DFT results

crystal	symmetry	experiment	method	formation energy [eV atom⁻¹]
VBa$_{3}$BS$_{7}$	Pnma	-	r²SCAN+rVV10	-1.71
Ag$_{5}$NaBr$_{6}$	C2/m	-	r²SCAN+rVV10	-0.66
ordered Pt$_{2}$Sn$_{0.5}$Ge$_{0.5}$	C2/c	-	r2SCAN	-0.36
AuAg$_{4}$Ba$_{10}$	R$\bar{3}$m	-	r2SCAN	-0.20
C$_{12}$H$_{11}$IN$_{2}$O	P$\bar{1}$	-	r²SCAN+rVV10	-0.08
SrIrIn3	P21/m	-	r2SCAN	-0.45
ZnNb$_{4}$Ta$_{3}$	P4/mmm	-	r2SCAN	-0.02
K3Tl4AgCl8	R-3m	-	r²SCAN+rVV10	-1.51
CaLaS2	P4/mmm	-	r2SCAN	-2.40
SnSc$_{7}$	Fm$\bar{3}$m	-	r2SCAN	-0.16
Hf$_{8}$NiTe$_{6}$	Pmmn	-	r2SCAN	-0.72
C$_{14}$H$_{12}$Cl$_{3}$N$_{5}$Os	C2/c	-	r²SCAN+rVV10	-0.07
Au$_{2}$PdLa	Cmcm	-	r2SCAN	-0.81
RaBiO$_{4}$B	Pnma	-	r2SCAN	-2.36
GaRbFr$_{2}$F$_{6}$	Fm$\bar{3}$m	-	r2SCAN	-3.04
Cs2BaCeO4	P2/m	-	r2SCAN	-2.58
LaSc4Pd5	P4/mmm	-	r2SCAN	-0.88
NiMgKAtO$_{6}$	P312	-	r²SCAN+U	-1.32
In$_{3}$Ag$_{2}$RhMg$_{3}$	P$\bar{6}$2m	-	r2SCAN	-0.28
Ir$_{6}$TiSc$_{5}$	Immm	-	r2SCAN	-1.07
Ir$_{5}$La$_{8}$Ba	C2/m	-	r2SCAN	-0.67
NbTi$_{4}$C$_{3}$N$_{2}$	R$\bar{3}$m	-	r2SCAN	-1.32
La$_{6}$As$_{3}$TeS$_{2}$	C2/m	-	r²SCAN+rVV10	-2.06
rhombohedral DyOF	-	-	r2SCAN	-4.26
BaF$_{2}$	P$\bar{6}$2m	BaF2 (fluorite, Fm-3m): formation enthalpy = -1209 kJ/mol	r2SCAN	-4.16
TiSc$_{5}$C$_{4}$	C2/m	-	r2SCAN	-0.62
Ag$_{3}$Cu$_{2}$Sc$_{3}$	P$\bar{6}$2m	-	r2SCAN	-0.23
Ca$_{4}$Sr$_{5}$	I4/mmm	-	r2SCAN	0.02
Mn$_{3}$NiO$_{8}$	R$\bar{3}$m	-	r²SCAN+U+rVV10	-1.48
InTiZr$_{6}$	P4/mmm	-	r2SCAN	-0.10
Sr2Pd2GaAl	Ibam	-	r2SCAN	-0.64
Am$_{2}$NpO$_{6}$	P$\bar{3}$m1	-	r²SCAN+U	-3.35